Computed values

We ran DFT (PBEsol) on MnSeTe (space group #14) (uniaxial [001] strain of -1.2%) and found that its density of states within about 0.4 eV of the Fermi level is 0.700 states/eV per atom, its spin polarisation near the Fermi level is 6.77 %, its largest spin moment on one atom is 3.057 μB, its energy relative to the unstrained cell is 1.725 meV/atom and its uniaxial stress, positive in tension is -2.007 GPa.

When Ti4HfSe10 (space group #164) (uniaxial [1-100] strain of -0.75%) is calculated with optB88-vdW, the density of states within about 0.4 eV of the Fermi level is 0.287 states/eV per atom.

When NbTa2TiO8 (space group #65) is calculated with vdW-DF-cx, the density of states within about 0.4 eV of the Fermi level is 0.551 states/eV per atom.

We ran DFT (PBEsol) on ScZnSi (space group P-6m2) (on the lattice of ScAuSi) and found that its density of states within about 0.4 eV of the Fermi level is 0.466 states/eV per atom.

We ran DFT (PBE) on Ta2SrLi2Se7 (space group #139) and found that its density of states within about 0.4 eV of the Fermi level is 0.242 states/eV per atom.

When FeMgO2 (space group #47) (+1% biaxial strain parallel to (001), zero out-of-plane strain) is calculated with DFT (PBE) (remark: doubtful), the density of states within about 0.4 eV of the Fermi level is 0.644 states/eV per atom.

When NbTaN2 (space group #25) is calculated with rSCAN, the density of states within about 0.4 eV of the Fermi level is 0.068 states/eV per atom.

We ran rev-vdW-DF2 on Ruddlesden–Popper Co2Sr3O5Cl2 and found that its density of states within about 0.4 eV of the Fermi level is 0.579 states/eV per atom, its spin polarisation near the Fermi level is -67.66 % and its largest spin moment on one atom is 1.203 μB.

When Pd3Ca2Ba2MgO8 (space group #123) is calculated with DFT (PBE), the density of states within about 0.4 eV of the Fermi level is 0.303 states/eV per atom.

When TaTi2HfSi8 (space group #6) is calculated with rSCAN, the density of states within about 0.4 eV of the Fermi level is 0.348 states/eV per atom.

When Re2Nb2S3Se5 (space group #156) is calculated with WC, the density of states within about 0.4 eV of the Fermi level is 0.759 states/eV per atom.

We ran DFT (LDA) on BaSi6 (space group #63) and found that its density of states within about 0.4 eV of the Fermi level is 0.306 states/eV per atom.

When Ta10Ge3Si3 (space group #42) (uniaxial [100] strain of +1%) is calculated with WC, the density of states within about 0.4 eV of the Fermi level is 0.377 states/eV per atom.

We ran DFT (LDA) on Sn2TiZrS8 (space group #10) ((001) in-plane biaxial strain of -0.8%) and found that its density of states within about 0.4 eV of the Fermi level is 0.192 states/eV per atom.

We ran revPBE on AgCo (space group #187) (FM) and found that its density of states within about 0.4 eV of the Fermi level is 1.000 states/eV per atom, its spin polarisation near the Fermi level is -70.64 % and its largest spin moment on one atom is 1.842 μB.

When NiCo8Ti2Ta (space group #25) is calculated with DFT (PBEsol), the density of states within about 0.4 eV of the Fermi level is 1.006 states/eV per atom, the spin polarisation near the Fermi level is -55.95 % and the largest spin moment on one atom is 1.084 μB.

We ran DFT (r2SCAN) on V3Ti4N7 (space group #12) (uniaxial [100] strain of +1%) and found that its density of states within about 0.4 eV of the Fermi level is 0.463 states/eV per atom, its energy relative to the unstrained cell is 1.237 meV/atom and its uniaxial stress, positive in tension is 4.124 GPa.

When Ti3NbO8 (space group #25) (+2.4% biaxial strain parallel to (010), zero out-of-plane strain) is calculated with DFT (r2SCAN) (remark: doubtful), the density of states within about 0.4 eV of the Fermi level is 0.336 states/eV per atom.

We ran PBE+D3 on Au5CuSn6 (space group P-3m1) (+1.6% biaxial strain in the (0001) plane, other dimensions held) and found that its density of states within about 0.4 eV of the Fermi level is 0.347 states/eV per atom.

When xifengite (Fe5Si3) ((0001) in-plane biaxial strain of +1%) is calculated with RPBE, the density of states within about 0.4 eV of the Fermi level is 0.826 states/eV per atom, the spin polarisation near the Fermi level is -55.29 % and the largest spin moment on one atom is 1.935 μB. As measured, unstrained Fe5Si3 (D8_8 (Mn5Si3 type), P63/mcm) has an ordered moment of 1.05 μB (for Fe, 0 K, 4d site).

When zeta-Mn2N (space group Pbcn) (+1.2% uniaxial strain along [001]) is calculated with PW91, the density of states within about 0.4 eV of the Fermi level is 0.883 states/eV per atom, the spin polarisation near the Fermi level is 5.07 % and the largest spin moment on one atom is 1.966 μB. Measurements on unstrained Mn2N (orthorhombic, Pbcn) find an ordered moment of 1.6 μB (for Mn, 120 K).

When W3Ti2HfN6 (space group #156) ((0001) in-plane biaxial strain of +1%) is calculated with DFT (r2SCAN), the density of states within about 0.4 eV of the Fermi level is 0.372 states/eV per atom, the energy relative to the unstrained cell is 3.642 meV/atom and the mean in-plane stress, positive in tension is 5.993 GPa.

We ran AM05 on T2-Mo5B2Si (external pressure of 20 GPa) and found that its density of states within about 0.4 eV of the Fermi level is 0.567 states/eV per atom.

We ran DFT (r2SCAN) on HfZr2Ti3N6 (space group Cm) (+3% biaxial strain in the (001) plane, other dimensions held) and found that its density of states within about 0.4 eV of the Fermi level is 0.405 states/eV per atom, its energy relative to the unstrained cell is 36.30 meV/atom and its mean in-plane stress, positive in tension is 16.96 GPa.